Simulation summary

| Crystal | Symmetry | System | Method | Remark | Result |
|---|---|---|---|---|---|
| orthorhombic V₃GeN | #63 | r2SCAN structure, axes a < c < b | LAK | a lower, magnetic state may exist | G/A (ballistic) across (111) 0.625 ×10¹⁵ S/m² |
| ZrCp(NMe2)3 adsorbed on hydroxylated α-Al2O3(0001), with 15.3 bridging OH per nm² | - | coverage 0.73 per nm², intact | r2SCAN+rVV10 | not checked against measurements | E_slab+ads − E_slab − E_ads,free -1.13 eV |
| the transition state of the gas-phase ligand exchange Cu(acac)2 + AlH3 → CuH(acac) + AlH2(acac) | - | doublet path, step 1 of 2; acac: acetylacetonate | ωB97X-D3(BJ) | - | absolute value of the imaginary frequency 63 1/cm; d(Cu–Al) of the additional bond between the reactants 2.74 angstrom; Mayer bond index of the additional Cu–Al bond joining the two reactants 0.16; Hirshfeld charge of the first reactant fragment 0.27 e; net spin population on the first reactant fragment 0.98 |
| β-Ga2O3 | C2/m | P on O's site, charge 0, spin 1/2, on the O site with 3 Ga at a mean 1.91 Å, about Cs symmetry, nucleus: Ga with 4 O at 1.84 to 1.87 Å, 3.06 Å from the atom with the most spin, mean of 2 alike | r2SCAN on HSE06 geometries | this charge is never the stable one | ⁶⁹Ga quadrupole coupling constant 18.1 MHz; spin-up minus spin-down electron count in the atom's Voronoi cell 0.009 electrons |
| interstitial H near the interface of h-BN on monolayer MoS2 | - | 3.6 Å into the h-BN from interface 2, bonded to 1 N at charge +1, bonded to 2 B at charge -1, Fermi level at the VBM of monolayer MoS2, against H2 molecules | HSE06+D3(BJ) | one site in one model; not converged with the cell's size; not checked against measurements | defect formation energy in charge state 0 2.62 eV; defect formation energy in charge state -1 4.46 eV |
| wet-etch step in which aqueous F⁻ breaks the Ge-O bond of GeF₃-OSiH₃ (cluster model for SiGe oxide) | - | 3 further explicit waters, etchant at 1 mol/L, associative path | r2SCAN-D4/SMD//B3LYP-D4 | this method missed its lab check; the change with temperature is unreliable | log10 of the reaction rate per bond in 1/s from the Eyring equation at 80 °C with 1 M etchant 5.8 |
| Y vacancy on Al/Y-terminated C15 Al2Y(111) | - | ideal cut, lowest-energy termination | RPBE | the same calculation in r2SCAN missed its lab check on pure metals' adatoms; uses lower magnetic states in which it wasn't relaxed; this ideal face wouldn't be stable in equilibrium | migration barrier 0.69 eV; diffusion activation energy Q = E_f + Em, stoichiometric crystal at 300 °C 0.87 eV |
| CH₃NC(CH₃)NCHO adsorbed on the Cu (111) facet | - | - | RPBE//rev-vdW-DF2 | the same calculation in rev-vdW-DF2 missed its lab check | formation energy relative to CH₄(g), NH₃(g), H₂O(g) and H₂(g) 6.55 eV |
| bare W(110) | - | reaction RuCp2 → Ru(C5H5)* + C5H5* (dissociative adsorption), 1.13 nm² cell | r2SCAN+rVV10 | the saddle may be that of another motion | ZPE shift of the forward reaction barrier, from the adsorbed state -0.08 eV; ΔE_ZPE of the TS with respect to the separated reactants -0.21 eV |
| interstitial O in amorphous In-Ga-Zn oxide (In:Ga:Zn = 3:1:1) | - | at a site where it rests at charge 0 as a peroxide ion, with O bonded to Ga at 1.97 Å, In at 2.19 Å, and O bonded to Zn at 2.01 Å, In at 2.20 Å | DD-PBE0 | a learned potential made the glass; not checked against measurements, and a related check on crystals missed; a single hole may be bound too weakly; one site in one model; a lower form of another sort isn't counted | (-/0) level's depth below the conduction band minimum 0.01 eV; (2-/-) level's depth below the conduction band minimum 1.42 eV; (-/0) level relative to the valence band maximum 2.78 eV; (2-/-) level relative to the valence band maximum 1.37 eV |
| gaseous ReO2Cl2⁺ | - | cation of: dichlorodioxorhenium | ωB97M-V//ωB97X-D3(BJ) | - | ground-state multiplicity 1 |
| formation of the HfCl₃(OH₂)⁺/Cl⁻ ion pair in electron collisions with free HfCl₄(OH₂) molecules | - | - | B2GP-PLYP-D3(BJ)//ωB97X-D3(BJ) | not checked against measurements | thermochemical threshold at 0 K 7.71 eV |
| adsorbed Al(CH₃)₃ on NiAl(110) (mixed Al/Ni termination, CH₃ precoverage 5.3 nm⁻²) | - | 0.94 nm² cell | optB88-vdW//rev-vdW-DF2 | the same calculation in rev-vdW-DF2 missed its lab check on clean surfaces | chemisorption or physisorption energy (negative if bound) -1.01 eV; change in adsorption energy relative to the clean surface (positive = weaker binding) -0.08 eV |
| CH3CH2CHC adsorbed on Si-terminated C54-TiSi2(111) | - | - | RPBE//rev-vdW-DF2 | the same calculation in rev-vdW-DF2 missed its lab check | formation energy relative to CH₄(g) and H₂(g) 4.56 eV |
| tetragonal HfO₂:Si (P42/nmc, Si at 18.8% of cations) | - | stress-free, one quasi-random Hf26Si6O64 cell | r2SCAN+rVV10 | not checked against measurements; the tetragonal cell is distorted, and is tetragonal only on average | orientationally averaged ε∞ 4.45 |
| Co(iPr-amd) adsorbed on Al/Co-terminated CoAl(110) | - | iPr-amd: N,N'-diisopropylacetamidinate | rev-vdW-DF2 | the program warned about an electronic state | net Bader charge of the adsorbate -0.77 e; work function change upon adsorption at one adsorbate per 1.6 nm² -1.19 eV; upper end of the adsorbate's harmonic vibrational spectrum 3060 1/cm |
| one rhodium atom on an unsupported 1H-WS₂ monolayer with two neighbouring columns of sulfur removed | - | - | r2SCAN+rVV10 | not checked against measurements | through-sheet diffusion barrier from where the atom lands 2.06 eV |
| hydroxylated m-ZrO₂(1̄11) at a bridging OH coverage of 4.5 nm⁻² | - | surface O atom (bonded to H and Zr, and to C of the adsorbate; 0.7 Å above the adsorbate-free surface's top heavy atom) beside intact adsorbed hexafluoroacetylacetone (enol), coverage 0.75 per nm² | r2SCAN on r2SCAN+rVV10 geometries | at best metastable, as a reacted form is lower; a bond of the surface opens | initial-state Bader charge of O (no core hole) -1.23 e; Bader charge of O with the core hole (hole charge included) -0.79 e |
| dissociation step *CH₂NH₂ → *CH₂ + *NH₂ on the (111) facet of Ir | - | - | r2SCAN+rVV10//rev-vdW-DF2 | the same calculation in rev-vdW-DF2 missed its lab check | activation energy from the adsorbed reactant 1.95 eV |
| the reaction SiCl3I* → SiCl3* + I* on Si-terminated tetragonal WSi2(112) | - | - | r2SCAN+rVV10//rev-vdW-DF2 | not checked against measurements | energy change of the surface reaction, each species adsorbed on its own -1.80 eV |
| process SiOI(g) + e⁻ → SiO(g) + I⁺(g) + 2e⁻ | - | - | PBE0-D3(BJ)//ωB97X-D3(BJ) | not checked against measurements | thermochemical threshold at 0 K 11.18 eV |
| cubic carbon | #227 | Cu substitutional, charge +1, spin 1, about C3v symmetry, nucleus: C with 4 C at 1.53 to 1.55 Å, 3.86 Å from the atom with the most spin, mean of 3 alike | r2SCAN on HSE06 geometries | in a test radical the isotropic part was over 25% off the all-electron value | A_iso(¹³C) 10.9 MHz; dipolar ¹³C hyperfine coupling constant T (A∥ = a_iso + 2T) 2.02 MHz |
| clean TaC(100) | - | surface Ta atom (bonded to 6 C; 2.3 Å below the surface's top heavy atom; one of 13 alike) | r2SCAN ΔSCF on r2SCAN+rVV10 geometries | its lab check passed, but had no case like this | XPS chemical shift of Ta 4f7/2 from the substrate component -0.16 eV; Ta 4f7/2 BE shift from the substrate line (initial-state part only) -0.09 eV; relaxation contribution to the Ta 4f7/2 chemical shift with respect to the substrate peak -0.07 eV |
| calcium- and silicon-codoped wurtzite AlN, with 8.33% and 8.33% of cation sites occupied, respectively | - | (0001) film at -3% biaxial strain, one quasi-random Al40Ca4Si4N48 cell, uniform polarization reversal through the layered hexagonal structure | HSE06 on r2SCAN+rVV10 geometries | - | theoretical bandgap (at the transition state) 3.58 eV |
| the first transition state in the aqueous cleavage of the Si-N bond of Si(OH)3-NHSiH3 (a cluster model of silicon nitride) by OH⁻ with N(CH3)4⁺ | - | 3 further explicit waters, etchant at 1 mol/L, its parts already together, associative path; at this point: Si-O forms | ωB97M-V/SMD//B3LYP-D4 | - | Wiberg bond order between the central Si and the leaving N 0.75; q_IAO(central Si) 1.85 e; net atomic charge of the leaving N from IAO population analysis -1.19 e; Wiberg index of the developing Si···O bond 0.19 |
| H_O in a-InZnO (In:Zn = 1:1) | - | mean over sites, Fermi level at the conduction band minimum, against ½O2 and ½H2 | HSE06 (relaxed in HSE06) | a learned potential made the glass; not checked against measurements; some of its traps are shallow in r2SCAN, and may ionise in a larger cell | formation energy in charge state -1 4.60 eV |
| initially bare Al(100), after adsorbing 25.1 H per nm² | - | reaction H(g) → H(surface), 1.27 nm² cell | RPBE//r2SCAN+rVV10 | r2SCAN+rVV10 missed its lab check; a rebuilt layer, which a real surface needn't reach | mean differential reaction energy over the range from zero to this coverage -2.13 eV |
| gas-phase reaction BMe2(NEt2) → BMe2 + NEt2 | - | - | a collision-limit estimate on ωB97M-V//PBE0-D3(BJ) | not checked against measurements | common logarithm of an upper bound on the high-pressure-limit rate constant in s⁻¹ at 200 °C -36.6; common logarithm of an upper bound on the high-pressure-limit rate constant in s⁻¹ at 300 °C -26.7; common logarithm of an upper bound on the high-pressure-limit rate constant in s⁻¹ at 400 °C -19.7 |
| Mg2Au | Pnma | r2SCAN structure, axes b < a < c | PBEsol + Boltzmann transport with a constant mean free path | not checked against measurements | transverse orbital magnetoresistance Δρ/ρ at Bλ = 100 T nm (averaged over three axes) 4.1 %; transverse orbital magnetoresistance Δρ/ρ at Bλ = 1000 T nm (averaged over three axes) 68 %; orbital Δρ/ρ (B ∥ I, three-axis average, Bℓ = 100 T nm) 2.4 %; orbital Δρ/ρ (B ∥ I, three-axis average, Bℓ = 1000 T nm) 34 % |
| isolated slab with 8 metal-atom layers built from bulk P21/c HfO₂ in the (1̄01) orientation | - | with 1 × (O replaced by 2 F) on each face per 35 Å² cell | r2SCAN+rVV10 | not checked against measurements | surface stress σs parallel to the 5.18 Å side of the cell (+ tensile, − compressive) 0.74 N/m; τ⊥ (surface stress normal to the 5.18 Å cell edge, tension positive) 2.23 N/m; magnitude of the surface shear stress along the 5.18 Å cell edge 0.01 N/m |
| tetragonal SrAg₂Ge₂ | #139 | (001) top surface, current in that plane and perpendicular to [100], single crystal with fully diffuse surfaces | r2SCAN + a Boltzmann size-effect model | not checked against measurements; its bulk resistivity comes from a calculation that missed its lab check | ρ(295 K) of a square wire, w = h = 5 nm 54.6 μΩ-cm; ρ(295 K) of a square wire, w = h = 10 nm 34.7 μΩ-cm; ρ(295 K) of a square wire, w = h = 20 nm 24.7 μΩ-cm |
| cubic rhodium | #225 | under a constant hydrostatic tension of 2 GPa, in shear on (111) along [11-2], other stresses relaxed, stress and strain counted from the hydrostatic state | DFT-r2SCAN | - | ΔH_strain at 17.5% shear strain 129.1 meV atom⁻¹ |